Calculated properties

| Formula | Case | Method | Remark | Result |
|---|---|---|---|---|
| the aqueous cleavage of the Si-N bond of Si(NH2)3-NH2 (a cluster model of silicon nitride) by F⁻ | 2 further explicit waters, etchant at 1 mol/L, associative path | ωB97M-V/C-PCM//B3LYP-D4 | this method missed its lab check; the change with temperature is unreliable; ωB97M-V's Si-N barriers are far below those from measured etch rates | log10(k_Eyring/s⁻¹) per bond at 80 °C with 1 mol/L etchant 1.2 |
| the aqueous cleavage of the Si-C bond of Si(OH)F2-CH2SiH3 (a cluster model of SiC or SiCO) by two HF | 3 further explicit waters, etchant at 1 mol/L, its parts already together, associative path | PBE0-D3(BJ)/SMD//B3LYP-D4 | this method missed its lab check; the change with temperature is unreliable; B3LYP-D4 and ωB97M-V disagree, so the saddle may be misplaced | common logarithm of the transition-state theory (TST) rate per bond per second with 1 molar pre-associated etchant at 80 °C -9.9 |